Calculated properties

Formula & Functional & Remark & Magnetic moment [μB/atom] \\
\hline
rock-salt NpS & HSE12s & doubtful: the cells may be in different spin or electronic states, so their differences needn't come from the stated change & 1.8 \\